{"formula": "RuH2 on the Ru/Si-terminated CsCl-type RuSi(110) surface", "xc": "RPBE//rev-vdW-DF2", "remark": "the same calculation in rev-vdW-DF2 missed its lab check", "ΔE_form with Ru(s) and H2(g) as reference states [eV]": 0.84}
{"formula": "CH3O adsorbed on Si-terminated MnP-type RhSi(011) (axes b < a < c)", "xc": "RPBE//rev-vdW-DF2", "remark": "the same calculation in rev-vdW-DF2 missed its lab check", "ΔEf (vs. CH4(g), H2O(g), H2(g)) [eV]": 0.38}
{"formula": "CHCHCCHO adsorbed on the Ru(10-15) surface", "xc": "rev-vdW-DF2", "remark": "this method missed its lab check", "ΔEf (vs. CH4(g), H2O(g), H2(g)) [eV]": 3.12}
{"formula": "H adsorbed on the Ir(111) surface with 2.5 preadsorbed EtCp ligands per nm²", "case": "surface cell area 1.61 nm²", "xc": "RPBE//rev-vdW-DF2", "remark": "the same calculation in rev-vdW-DF2 missed its lab check on clean surfaces", "formation energy relative to H2(g) [eV]": -0.23}